Calculated properties

Calculations on the gas-phase oxidative addition MoHCp(CO)2 + SiH2Cl2 → MoH2(SiHCl2)Cp(CO)2 with ωB97M-V//ωB97X-D3(BJ) (remark: this method missed its lab check on transition metals' reaction enthalpies; the bond is only partly broken in the product) yield a ΔrH(298 K) of -165.7 kJ mol⁻¹, a Gibbs free energy of the products relative to the reactants at 100 °C and 1 bar of -95.2 kJ mol⁻¹, a Gibbs free energy of the products relative to the reactants at 200 °C and 1 bar of -75.9 kJ mol⁻¹, a Gibbs free energy of the products relative to the reactants at 300 °C and 1 bar of -56.7 kJ mol⁻¹ and a Gibbs free energy of the products relative to the reactants at 400 °C and 1 bar of -37.6 kJ mol⁻¹.
With HSE06+D3(BJ), we obtain for the oxygen-vacancy–nitrogen complex near the interface of amorphous-Al2O3-capped monolayer MoS2 (1.5 Å from interface 1 on the amorphous Al2O3 side) (remark: one site in one model; the defect moves or rebonds away from this site; its depth differs with its charge) a net spin magnetic moment in charge state +2 of 1 μ_B, a closest-neighbor bond length of the N atom, to S, charge state +2 of 1.558 Å, an intrinsic atomic orbital (IAO) partial charge of N in charge state +2 of -0.72 e and a maximum on-site spin moment from Hirshfeld partitioning, on N, charge state +2 of 0.55 μ_B.
Calculations on a surface O atom (bonded to Hf, and to Ta of the adsorbate; accepting an H bond from O; level with the adsorbate-free surface's top heavy atom) beside the adsorbed product of the step O-H* + Ta(NtBu)(NEt2)3 → O-Ta(NtBu)(NEt2)2* + HNEt2 on hydroxylated monoclinic HfO2(-111), with 2.3 terminal OH and 2.3 bridging OH per nm² (coverage 0.76 per nm²) with HSE06 ΔSCF on r²SCAN+rVV10 geometries (remark: its lab check passed, but had no case like this; the product may have lower forms) yield a binding energy Eb of the oxygen 1s level with respect to the vacuum level of the surface without adsorbates (calibrated to one measured line) of 535.30 eV and an O 1s binding energy shift relative to the substrate peak of 0.11 eV.
Calculations on Y_La in hexagonal La2O3 (charge +1, spin 1/2, about C1 symmetry, nucleus: La with 7 O at 2.32 to 2.80 Å, 2.8 Å from the atom with the most spin) with r²SCAN on HSE06 geometries (remark: the isotropic part lacks core polarization) yield an A_iso(¹³⁹La) of -18.4 MHz and a lanthanum-139 axial hyperfine parameter b (with A∥ = a + 2b) of 0.41 MHz.
Calculations on the reaction O(surface) + 2 HCl(g) → 2 Cl(surface) + H2O(g) on initially bare WO3(001) (monoclinic phase), 0.9 O/nm² exchanged, 2 Cl in for every O out (1.08 nm^2 surface supercell) with HSE06//r²SCAN+rVV10 (remark: not checked against measurements) yield a mean ΔE_rxn from zero up to this coverage of 0.11 eV.
With r²SCAN on HSE06 geometries, we obtain for the Mg_Al–Hf_Al pair in alpha-Al2O3 (R-3c) (charge -1, spin 1/2, about C3 symmetry, nucleus: O with 2 Al at 1.82 Å, 1 Mg at 2.13 Å and 1 Hf at 2.14 Å, 2.14 Å from the atom with the most spin, mean of 3 alike) (remark: in a test radical the isotropic part was over 25% off the all-electron value) a ¹⁷O Fermi contact term of -13.8 MHz and an axial component of the ¹⁷O hyperfine tensor, (A∥ − A_iso)/2 of -2.68 MHz.
With DFT (r2SCAN), we obtain for Ru at the coincidence interface of Mo(110) with Ru(0001) (substitutional solute, most open Mo site, 1.05 nm² of interface per solute atom, 15:16 commensurate surface cells, in-plane rotation 24.7°, ruthenium strained 3% and 0.9%) (remark: not checked against measurements; an idealized interface, with no sites tried inside the Ru) a segregation energy ΔE_seg from a bulk Mo substitutional site (negative if bound) of -0.34 eV.
With a collision-limit estimate on r²SCAN-D4//PBE0-D3(BJ), we obtain for the gas-phase reaction Ta(CF3)Cl4 → TaCl4 + CF3 (remark: not checked against measurements) a log10 k∞ (s⁻¹), upper bound, 200 °C of -2.2 and a log10 k∞ (s⁻¹), upper bound, 300 °C of 1.5.
With rev-vdW-DF2, we obtain for the band of the bend of CH bonded to two C and Ru (mixed with the C-C stretch of CH bonded to two C and Ru; the highest in wavenumber of 6 such; 2 modes per cell) at the reacting site after the step Si-H* + RuCp2 → Si-Ru(C5H5)* + CpH on H-saturated Si(100)-2×1 (two H per dimer, one on each Si) (supercell cross-section 1.2 nm²) (remark: the product may have lower forms) an intensity-weighted band center in the harmonic approximation of 1392 cm-1.
With DFT (r2SCAN), we obtain for a Ga atom (bonded to 4 O; to 5 O without the defect; 2.05 Å from the defect) at an O vacancy (charge 0; the missing O was bonded to 3 Ga; nearest metals Ga at 1.5 Å, Ga at 1.6 Å, Ga at 2.1 Å, Ga at 3.2 Å and Ga at 3.4 Å) in Ga2O3 (amorphous) (remark: such values missed their lab check; a learned potential made the glass) a ⁷¹Ga NMR quadrupolar coupling parameter C_Q of 25.4 MHz and an electric-field-gradient (EFG) asymmetry η of 0.65.
Calculations on an O atom (bonded to 3 In and 1 Zn; 3.50 Å from the defect) at an O vacancy holding one H (charge +1; as H on metal; the missing O was bonded to 4 In; nearest metals In at 2.1 Å, In at 2.2 Å, In at 2.4 Å, In at 2.8 Å and Zn at 3.7 Å) in amorphous indium zinc oxide with an atomic In:Zn ratio of 2:1 with LAK on r²SCAN geometries (remark: such values missed their lab check; a learned potential made the glass; the structure isn't a minimum in HSE06; the sign means little, as η is near 1) yield a ¹⁷O quadrupolar coupling constant C_Q of 1.63 MHz.
With rev-vdW-DF2, we obtain for solid Fe(C11H5F6N3)(hfac)2 (C11H5F6N3 has SMILES FC(F)(F)c1cc(C(F)(F)F)nc(-c2ccccn2)n1) (molecular crystal, space group P21/c, 4 formula units per primitive cell) an average Fe-O bond distance of 2.044 Å, an average Fe-N bond distance of 2.193 Å, a shortest F···H contact between neighbouring molecules of 2.19 Å, a shortest O···H contact between neighbouring molecules of 2.40 Å, a closest intermolecular C···C contact of 3.33 Å and a shortest Fe···F contact between neighbouring molecules of 4.32 Å.
Calculations on the reaction O-H* + ZnMe2 → O-ZnMe* + CH4 (first ligand exchange) on hydroxylated wurtzite ZnO(0001), with 5.6 bridging OH per nm² (1.08 nm² cell) with r²SCAN+rVV10 (remark: this method missed its lab check on barriers; a higher saddle may lie on the way; the polar slab has an unscreened field; the saddle covers only a later part of the step; the saddle covers only part of the step) yield a ΔE‡_rev (adsorbed products) of 0.90 eV.
Calculations on a near-interfacial C_i defect in the Al2O3-on-4H-SiC(0001) structure (Al2O3/4H-SiC(000-1) C-face interface 2, 4.0 Å into the amorphous Al2O3, neighbours 1 Al, 2 O at q = +2 and 5 Al at q = -4) with hybrid DFT (HSE06) (remark: one site in one model; a metastable level; the glass itself may hold the carrier; includes a wider rearrangement of the stack; not converged with the cell's size; its depth differs with its charge; this method missed its lab check) yield a defect level (-2/-3) above EV of a-Al2O3 of 4.39 eV and a trap level (-2/-3) below EC of a-Al2O3 of 1.05 eV.
Calculations on gas-phase silyl group transfer between ZrF4 and SiH2Cl2 producing Zr(SiHCl2)F3 and HF with transition-state theory with Eckart tunneling on PBE0-D3(BJ)//ωB97X-D3(BJ) (remark: not checked against measurements) yield a log₁₀ of the second-order rate constant (cm³ molecule⁻¹ s⁻¹) in the infinite-pressure limit at 100 °C of -40.6, a log₁₀ of the second-order rate constant (cm³ molecule⁻¹ s⁻¹) in the infinite-pressure limit at 200 °C of -34.9, a log₁₀ of the second-order rate constant (cm³ molecule⁻¹ s⁻¹) in the infinite-pressure limit at 300 °C of -31.2 and a log₁₀ of the second-order rate constant (cm³ molecule⁻¹ s⁻¹) in the infinite-pressure limit at 400 °C of -28.6.
Calculations on a surface Ni atom (bonded to H and 5 Si, and to Si of the adsorbate; 0.1 Å above the adsorbate-free surface's top heavy atom) beside intact adsorbed SiH2(NHtBu)2 on clean NiSi(010) (Pnma setting, b the shortest axis) (at a coverage of 0.44/nm²) with PBEsol ΔSCF on r²SCAN+rVV10 geometries (remark: its lab check passed, but had no case like this; the thin slab distorts; the surface is metastable, as it has a lower form; its calibration, in a metal, may not carry over) yield a Ni 2p3/2 binding energy (referenced to the Fermi level, calibrated to one measured line) of 853.43 eV.